formula; space group; method; calculated lowest direct bandgap [eV]
trigonal K2GeF6; -; HSE06@PBE; 8.478
Cs2ZrI6; Fm-3m; MS-B86bl; 2.297
CsNa2NbSe4; I-42m; DD-PBE0; 3.026
CsRbPdGe2; P-6m2; HISS+SOC; 0.932